Computed values

Crystal; Symmetry; System; Functional; Remark; Volume [A^3/atom]
SnReS₄; P6̄m2, No. 187; -; r2SCAN+D3(BJ); -; 20.2
ZrTi₃NbN₅; I4mm, No. 107; biaxially strained by -3% in the (001) plane; PBE; -; 9.9
TiTaWSi₆; P2, No. 3; uniaxial strain ∥ [001]: -1.5%; PBEsol; -; 13.6
CaMnSbBr; Pmm2, No. 25; -; MACE-MPA-0 (machine-learned potential); not the ground state; 29.5
KGe₃P₃; Pmc2₁, No. 26; biaxially strained by +1.2% in the (001) plane; PET-MAD-S 1.6+D3(BJ) (machine-learned potential); -; 25.3
CuSn₃O₄; P4mm, No. 99; -; vdW-DF-cx; -; 16.4
Sr₂OSe; R3̄m, No. 166; -; LDA; -; 21.9
magnesium germanium nitride; P2₁/c, No. 14; biaxially strained by +1% in the (010) plane; revTPSS; -; 12.4
ordered CdSe₀.₂₅Te₀.₇₅; Pm, No. 6; -; bond-order (force field); -; 32.3
ordered CdS₀.₈Se₀.₂; Cm, No. 8; -; PBEsol; -; 25.5
TaAg; P4/nmm, No. 129; -; rev-vdW-DF2; -; 17.9
MoSiC₂; P3m1, No. 156; uniaxial strain ∥ [0001]: -1.5%; PBEsol; -; 11.4